formula; symmetry; functional; result
AlP; P42/mnm; r²SCAN; "mean phonon frequency (Al) 305 cm-1; mean phonon frequency (P) 298 cm-1"
NbVO4; P21/c; r2SCAN+U; "vibrational free energy (50 K) 70 meV/atom; vibrational free energy (100 K) 69 meV/atom; vibrational free energy (200 K) 62 meV/atom; vibrational free energy (298 K) 48 meV/atom; vibrational free energy (600 K) -29 meV/atom; vibrational free energy (1000 K) -187 meV/atom"